Computed values

## InReS3 (P-1)
r2SCAN+rVV10 results
formation energy from the elements: -0.63 eV/atom

## Zn2InN (P21/m)
r2SCAN results
formation energy from the elements: 0.03 eV/atom

## Sr3PtN2S2 (P-1)
r2SCAN results
formation energy from the elements: -1.34 eV/atom

## Nb4B (Pmmn)
r2SCAN results
formation energy from the elements: -0.33 eV/atom

## Cu3GeO5 (Pmma)
r2SCAN results
formation energy from the elements: -1.04 eV/atom

## Y4N3 (I4/mmm)
r2SCAN results
formation energy from the elements: -1.61 eV/atom

## CuAuSe (Pnma)
r2SCAN results
formation energy from the elements: -0.14 eV/atom

## Ga2SnO3 (C2/m)
r2SCAN+rVV10 results
formation energy from the elements: -1.73 eV/atom

## BaSrTiF6 (C2/m)
r2SCAN+U results
formation energy from the elements: -3.87 eV/atom

## FePd2 (Cmmm)
r2SCAN results
formation energy from the elements: -0.14 eV/atom

## BaZrWN4 (C2/m)
r2SCAN results
formation energy from the elements: -1.26 eV/atom

## Mo2Sb3P2 (Pmm2)
r2SCAN+rVV10 results
formation energy from the elements: -0.37 eV/atom

## strontium hydride fluoride (F-43m)
r2SCAN results
formation energy from the elements: -2.44 eV/atom

## Sc4ZrN2 (Immm)
r2SCAN results
formation energy from the elements: -1.17 eV/atom

## antiperovskite Lu3InN
r2SCAN results
formation energy from the elements: -1.14 eV/atom

## ZnInTe (Pc)
r2SCAN+rVV10 results
formation energy from the elements: -0.32 eV/atom